Crystal, Space group, Functional, Remark, Net magnetic moment [μB/atom], experimental value
manganese monogermanide (MnGe), P6/mmm, r²SCAN, -, 1.10, "MnGe (B20, P213): saturation moment per atom = 0.95 μB (in a saturating field, 5 K, approximate; field-induced technical saturation above about 13 T, helimagnet, magnetization curves)"
SrIr₂O₆, P3̄1m, r²SCAN, the magnetic order is undecided, 0.00, -
La₆TaO₁₂, R3̄, r²SCAN, -, 0.05, -
Ag2AuBr6, P21/c, r²SCAN, -, 0.00, -
Zn₈Se₇S, F4̄3m, r²SCAN, -, 0.00, -
Ba₂Mg(BO₃)₂, R3̄m, r²SCAN, -, 0.00, -
CaCu, Cmcm, r²SCAN, -, 0.00, -
ZrTa₂C₃, C2/m, r²SCAN, -, 0.00, -
Mo₃Zn₃C, Fd3̄m, r²SCAN, -, 0.00, -
Hf2VFeAl2, Cmcm, r²SCAN, -, 0.04, -
Rb16Li7CuAl8H48, C2/m, r²SCANh, -, 0.00, -
Y₄BeBr₅, C2/m, r²SCAN+rVV10, -, 0.00, -
NiTe, R-3m, optB86b-vdW, -, 0.00, -
ZrCoSi₃, Cmmm, r²SCAN, -, 0.00, -
triclinic WO3, P-1, r²SCAN, -, 0.00, -
silver aluminum telluride (AgAlTe₂), I4̄2d, HSEsol, -, 0.00, -
LaAlGe₂O₇, P2₁/c, r²SCAN, -, 0.00, -
Co₈Al, I4/mmm, r²SCAN, -, 1.53, -
LaCr₂B₆, Immm, r²SCAN, -, 0.00, -
Ti₂BeSi₂, C2/m, r²SCAN, -, 0.00, -
CoSbS, P213, r²SCAN+rVV10, -, 0.00, -
lanthanum silver oxysulfide (LaAgOS), P4/nmm, r²SCAN+rVV10, -, 0.00, -
La₂ZrO₅, Pnma, r²SCAN+rVV10, -, 0.00, -
MgV₄Ru₅, P4/mmm, r²SCAN, the magnetic order is undecided, 0.15, -
Pd₁₃Sn₂, P1̄, r²SCAN+rVV10, -, 0.00, -
NaSr₃NbO₆, R3̄c, r²SCAN, -, 0.00, -
SrCu₂GeSe₄, Ama2, r²SCAN+rVV10, -, 0.00, -
Cs₂TiW₃O₁₂, R3̄m, r²SCAN, -, 0.00, -
SmPtSn, Pnma, r²SCAN, 4f moments left out, 0.00, -
BaHgPb, C2/m, r²SCAN+rVV10, -, 0.00, -
ZnCN2, I-4m2, r²SCAN+rVV10, -, 0.00, -
SrSiTeO₆, P312, HSE06+D3, -, 0.00, -